formula  symmetry  case  theory  result
Al2Sc  Cmmm  -  DFT (r2SCAN)  rms electron velocity at the Fermi level 5.08 10⁵ m/s; Drude plasma frequency for E ∥ a 3.35 eV; plasma frequency along the b axis 4.93 eV; c-axis plasma frequency 4.06 eV
Fe2CoAl8  C2/m  (11-1) surface  DFT (r2SCAN)  WF 4.33 eV
(10-12)-oriented N3TiZr2 surface  P-3m1  -  DFT (r2SCAN)  ΔE_F* (r2SCAN) -2.539 eV
orthorhombic Ca2Si  -  -  the study of doping limits (r2SCAN+rVV10, against HSE06's band edges)  n-type Fermi-level pinning position below the conduction band edge -0.73 eV; p-type doping limit relative to the valence band maximum -0.39 eV
CaCo2P2  I4/mmm  non-spin-polarized  r2SCAN+rVV10  E_form -0.83 eV atom⁻¹
InO6SbZn2  R3  -  the study of doping limits (r2SCAN, against HSE06's band edges)  n-type Fermi-level pinning position below the conduction band edge -0.32 eV; p-type doping limit relative to the valence band maximum 1.98 eV; lesser of the p-type doping limit above EV and the n-type doping limit below EC -0.32 eV
AgGaS3Zn  Cm  -  hybrid DFT (HSE06)  total magnetic moment per atom 0.00 μB/atom
Cu2GaHf  P63/mmc  -  DFT (r2SCAN)  ΔE_ads(H2O) at the r²SCAN level -1.22 eV; ΔE_ads(NH3) at the r²SCAN level -1.50 eV; r2SCAN adsorption energy difference (H2O minus NH3) 0.275 eV